First-principles data

crystal, space group, case, method, remark, result, experiment
SnGe2Si5, P-42m, "neutral Ge-on-Si antisite (next to 4 Si), 32-atom cell, from the pure elements", r2SCAN meta-GGA, -, formation energy 0.00 eV, -
Mn2Fe3Co, P3m1, "Zn substituting for Co, 1 in 6", PBEsol+DMFT, -, largest lasting moment of a d shell in the paramagnet 2.518 μB; largest instantaneous moment of a d shell 2.998 μB, -
Ti, P6/mmm, "Pt substituting for Ti (14-fold site), 1 in 36", r2SCAN meta-GGA, -, substitution energy -1.51 eV, -
L12 TaRh3, -, "Ta-site Y (Y_Ta), 1 in every 8 substituted", r2SCAN meta-GGA, -, density of states within about 0.4 eV of the Fermi level 0.608 states/eV per atom, -
PtPdNi2, R-3m, "(11-20) surface plane, film 6.6 angstroms in thickness", r2SCAN meta-GGA, -, work function 4.70 eV, -
Sb2Se2Te, R3m, "Sb-site Ta (Ta_Sb) (next to 6 Se), 1 in every 14 substituted", optB88-vdW, -, substitution energy -0.36 eV, -
MgTiF6, R-3, "Ga substituting for Ti, 1 in 4", optPBE-vdW, doubtful: it includes the strain energy of another functional's geometry, substitution energy 7.62 eV, -
Ag3BiTe4, C2/m, "Sb substituting for Te (next to 4 Ag and 2 Bi), 1 in 12", DFT (PBEsol), -, density of states within about 0.4 eV of the Fermi level 0.430 states/eV per atom, -
BaCaHf2O6, Imm2, "neutral O vacancy (V_O) (site 3 of 3), 30-atom supercell, elemental reference states", HSE06 hybrid DFT, doubtful, formation energy 6.69 eV, -
La2GeS5, Pbam, "(100) surface plane, film 3.9 angstroms in thickness", HSE12, -, ionization potential 6.67 eV, -
Mg4Au3Cu, R-3m, -, EAM (force field), -, volume 18.7 Å³/atom, -
BaInBi, P3m1, -, DFT (PBEsol), -, electron effective mass 0.31 m_e, -
TaNi2Al3, P4/mmm, "(110) surface plane, film 6.1 angstroms in thickness", WC, -, density of states within about 0.2 eV of the Fermi level 0.655 states/eV per atom, -
MgCuP, P-62m, "(10-10) surface, 21.7 Å film", optB86b-vdW, doubtful: it includes the strain energy of another functional's geometry, surface energy 1.25 J/m2, -
Zn6SSe2Te3, Cm, "neutral S-on-Te antisite defect (S_Te) (site 2 of 3), 24-atom supercell, elemental reference states", r2SCAN meta-GGA, -, formation energy -0.78 eV, -
Cu2ZnI4, I-42m, "(101) surface plane, film 15.9 angstroms in thickness", sX-LDA, -, ionization potential 6.69 eV, -
PdNi3, R-3m, "(11-20) surface plane, film 3.9 angstroms in thickness", DFT (PBEsol), -, work function 4.67 eV, -
Ga-III, I4/mmm, "(100) surface plane, film 11.2 angstroms in thickness", OFR2, -, surface energy 0.53 J/m2, Ga (Cmce): mean surface energy 0.77 J/m² (293 K)
Cr5Al, P4/mmm, "(110) surface, 8.1 Å film", r2SCAN meta-GGA, doubtful, density of states within about 0.2 eV of the Fermi level 0.498 states/eV per atom; spin polarisation near the Fermi level -0.36 %; largest spin moment on one atom 3.336 μB, -
SrHN, I4mm, "(110) surface plane, film 13.2 angstroms in thickness", HISS, -, ionization potential 3.20 eV, -
La2NiN2, I4/mmm, "N-site C (C_N), 1 in every 10 substituted", HSEsol, "doubtful: the average over energy may be far from the value at the Fermi level itself, and can even change the other way", density of states within about 0.4 eV of the Fermi level 0.227 states/eV per atom, -
FeCu4Se2S2, Fmm2, -, rMS-RPBEl, -, magnetic moment 0.44 μB/atom, -
MnS2O6F2, P-3, -, LDA+U, -, elastic constant C33 53.64 GPa; elastic constant C44 21.80 GPa; Poisson's ratio (Hill average) 0.272, -
Y6Ga2Al, P-62m, "neutral Y vacancy (11-fold site), 27-atom cell, from the pure elements", r2SCAN+SOC, doubtful: it includes the strain energy of another functional's geometry, formation energy 1.95 eV, -